DFT results

Pb3SeTe4Zn2 in R3m by DFT (PBEsol) → electron effective mass 0.47 electron masses
HgPb3Te4 in R3m by vdW-DF3-opt2 → electron effective mass 0.09 electron masses
CaCl6RbSb in P312 by DFT (PBEsol) → electron effective mass 1.21 electron masses
AlB4N5 in I-4m2 by TPSS → electron effective mass 0.49 electron masses
Al4BaO8Sr in P-31m by r²SCAN+D3(BJ)-ATM → electron effective mass 0.41 electron masses
K2H6GeO6 in R-3 by DFT-LDA → electron effective mass 0.42 electron masses
ordered In0.75Ga0.25Te in Cmcm by DFT (r2SCAN) (remark: doubtful: the gap is so narrow that the bands may be inverted) → electron effective mass 0.17 electron masses
MgS6Zn5 in Pmm2 by DFT (PBEsol) → electron effective mass 0.18 electron masses
C4CaCdN4S4 in C2 by AK13 (remark: doubtful) → electron effective mass 2.47 electron masses
NiO3Sn in R3c by HLE16 (remark: not the ground state) → electron effective mass 2.53 electron masses
Be2Zn2STe3 in Pm by WC → electron effective mass 0.18 electron masses
AlGaInN3 in Cm by DFT (PBEsol) → electron effective mass 0.16 electron masses
ClNaO6Ra2 in Fm-3m by DFT (PBEsol) → electron effective mass 0.43 electron masses
CsHHfF6 in P1 by DFT (PBEsol) → electron effective mass 0.60 electron masses
CsI3Na2 in P-3m1 by DFT-LDA → electron effective mass 0.29 electron masses
BiCsF6Rb2 in R3 by DFT (PBEsol) → electron effective mass 1.40 electron masses